Formula; Symmetry; Functional; Minimum vertical QP gap in eigenvalue-only self-consistent GW with fixed W (evGW0) [eV]
Ba3Ge4Te; I4/mcm; evGW0 from r2SCAN; 1.20